Calculated properties

crystal & space group & case & theory & result \\
\hline
Fe2Pt5Zn & I4/mmm & lattice fixed to that of Fe2Ni5Zn & DFT (PBEsol) & mean NN distance 2.426 Å; ⟨d_NN⟩ (Pt site, 12-fold coordination) 2.494 Å \\
Ge4RuP4 & P1 & -2.25% uniaxial strain along [100], other dimensions held & HSE06 hybrid DFT & mean NN distance 2.319 Å; shortest P nearest-neighbour distance 2.281 Å; distance from phosphorus to the furthest atom in its first coordination sphere 2.370 Å \\